formula, space group, functional, result
La3Mg3Ir2Pt, P-62m, DFT (r2SCAN), n(Pt 5d) per atom summed over filled states 9.3; occupied Pt 5d band centre relative to EF -3.42 eV
KLiHfCl6, P-31c, hybrid DFT (HSE06), computed lowest direct bandgap 5.78 eV; computed band-gap energy (incl. SOC) 5.66 eV; computed smallest same-k valence-to-conduction gap with SOC 5.69 eV
Fr3InAs2, Ibam, r2SCAN+rVV10, shortest In–As distance 2.75 Å; shortest Fr–As distance 3.61 Å
KAgPu2Cl8, P2/m, r2SCAN+rVV10 shifted to the HSE06 gap, index of refraction at 589 nm along a principal axis tilted 40° from a 1.70; refractive index nb at 589 nm 1.77; principal refractive index at 589 nm (axis inclined 43° to c) 1.80
Cr3B7O13I boracite, -, r2SCAN+U, main component Vzz of the EFG tensor at Cr -5.43 ×10²¹ V/m²; ηQ(Cr) 0.00; magnitude of the Cr quadrupole coupling constant 19.7 MHz; position of the highest-frequency peak in the chromium NQR spectrum 9.84 MHz; main component Vzz of the EFG tensor at I -0.80 ×10²¹ V/m²; ηQ(I) 0.00
ZrNiSi2, Immm, DFT (r2SCAN), L* value 76; color coordinate a* 1; CIELAB b* 1; chroma in the CIE L*a*b* colour space 1
Ce4N2Te2Se, C2/m, r2SCAN+rVV10, atomic volume 25.7 A^3/atom
Ni2IrZn6, P-3m1, DFT (r2SCAN), Bader partial charge averaged over Ni sites -0.17 e; Bader partial charge averaged over Ir sites -0.99 e; Bader partial charge averaged over Zn sites 0.22 e
KLiBeO2, C2/c, DFT (r2SCAN), atomic volume 10.1 A^3/atom
KIn2F7, Immm, DFT (r2SCAN), n(K 3p) per atom summed over filled states 6.0; K 3p-band center vs. VBM (occupied states) -9.34 eV; n(In 5s) per atom summed over filled states 0.4; In 5s-band center vs. VBM (occupied states) -4.40 eV; n(In 5p) per atom summed over filled states 0.5; In 5p-band center vs. VBM (occupied states) -2.68 eV
Cr3SnN, P-4m2, DFT (r2SCAN), chromium 3d density of states at the Fermi energy per eV per chromium atom 0.68; tin 5s density of states at the Fermi energy per eV per tin atom 0.15; tin 5p density of states at the Fermi energy per eV per tin atom 0.36; nitrogen 2p density of states at the Fermi energy per eV per nitrogen atom 0.071
Ca6FeN5, P63/mcm, DFT (r2SCAN), "linear pressure coefficient of Eg -4.0 meV/GPa; computed change in band gap per unit volumetric strain 0.33 eV; normalized volume derivative of the magnetic moment, (V/M)(dM/dV) 0.17; incompressibility K 82.9 GPa"
Sc2TiAl, P4/mmm, DFT (r2SCAN), ΔHf -0.24 eV per atom
ScMgRuCu, F-43m, DFT (r2SCAN), real part of the dielectric function at 633 nm -5.2; absorptive part ε2 of the complex permittivity for 633 nm light 15
K4Ac3PuS8, R-3m, r2SCAN+rVV10, depth of the opposite-spin VBM below the overall VBM 1.49 eV; opposite-spin conduction band edge above the CBM 0.71 eV
defect chalcopyrite ZnGa2Se4, I-4, DFT (r2SCAN), second-order elastic constant C11 66.0 GPa; second-order elastic constant C12 30.5 GPa; second-order elastic constant C13 34.3 GPa; second-order elastic constant C33 70.3 GPa; second-order elastic constant C44 38.4 GPa; second-order elastic constant C66 37.4 GPa